Calculated properties

Formula, Symmetry, System, Functional, Remark, Result, measured
triclinic S2 Se2 V1 W1, No. 1, -, HSE06+D3(BJ), doubtful: the cell's symmetry or starting geometry may have kept it from a lower structure, density of states within about 0.4 eV of the Fermi level 0.336 states/eV per atom, -
tetragonal Au2 Sn1 Sr1 Zn1, No. 119, -, r²SCAN+SOC, doubtful: it includes the strain energy of another functional's geometry, energy of formation -0.57 eV/atom, -
monoclinic Al3 As8 Ga4 In1, No. 6, "Cd substitutional on Ga (site 4 of 4), 1 in 16", MACE-MPA-0 (machine-learned potential), -, substitution energy 0.59 eV, -
rhombohedral lanthanum ferrite, -, "Ca substitutional on La, 12.5% Ca", r²SCAN+rVV10, -, density of states within about 0.4 eV of the Fermi level 0.238 states/eV per atom; spin polarisation near the Fermi level -15.00 %; net spin moment of the cell 37.61 μB; largest spin moment on one atom 3.886 μB, -
damiaoite (PtIn2), -, "Si substitutional on In, 1 in 16", r²SCAN+SOC, -, density of states within about 0.4 eV of the Fermi level 0.400 states/eV per atom, -
Y2Ti2O5S2, I4/mmm, "(101) surface, 3.7 Å film", EV93, -, electron affinity 3.71 eV, -
monoclinic Cd1 Cu2 Ge1 S1 Se3, No. 8, "(010) slab, 16.0 Å film", HSEsol, -, electron affinity 4.56 eV, -
orthorhombic SrSnO3, Pnma, "Ag substituting for Sr, 1 in 8", hybrid DFT (HSE06), -, computed widest gap near the Fermi level 1.965 eV; computed gap between filled and empty levels 1.329 eV; net spin moment of the cell 1 μB; largest spin moment on one atom 0.409 μB, "undoped SrSnO3 (orthorhombic perovskite, Pnma): band gap = 4.27 eV (indirect)"
orthorhombic Ba3 Ca1 O12 Ru4, No. 38, -, DFT (PBEsol), doubtful, largest spin moment on one atom 1.115 μB, -
orthorhombic Pt2 Si3 Y3, No. 63, -, hybrid DFT (HSE06), -, density of states within about 0.4 eV of the Fermi level 0.246 states/eV per atom, -
tetragonal Ba2 Ir1 O4, No. 139, "(001) slab, 13.2 Å film", DFT (r2SCAN), -, density of states within about 0.2 eV of the Fermi level 0.521 states/eV per atom, -
tetragonal Ca1 Ga1 Si1 Zn2, No. 119, "(100) slab, 8.0 Å film", DFT (LDA), doubtful: it includes the strain energy of another functional's geometry, surface energy 1.04 J/m2, -